DFT results

HSE06 ΔSCF on r2SCAN+rVV10 geometries run on hydroxylated α-cristobalite SiO2(101) (single silanols, 4.9 OH/nm²), surface O atom (bonded to Si, and to Zr of the adsorbate; 0.4 Å below the adsorbate-free surface's top heavy atom) beside the adsorbed product of the step O-Zr(C5H5)(NMe2)2* + H2O → O-Zr(C5H5)(NMe2)(OH)* + HNMe2 (earlier: ZrCp(NMe2)3 binds at O-H and loses NMe2 as HNMe2), coverage 0.61 per nm² (remark: its lab check passed, but had no case like this; the product may have lower forms) finished: O 1s core-level binding energy (CLBE, from the surface's pre-adsorption vacuum level, aligned to one measured peak) = 536.45 eV, O 1s binding energy shift relative to the substrate peak = -1.50 eV